First-principles data

Within LDA, Al5Ga3Te3Se3S2 in Pm, #6 (remark: doubtful: it includes the strain energy of another functional's geometry) is found to have an energy of mixing ΔE_mix (reference states: Ga8Te3Se3S2 and Al8Te3Se3S2, both in space group Pm) of -18.69 meV/atom.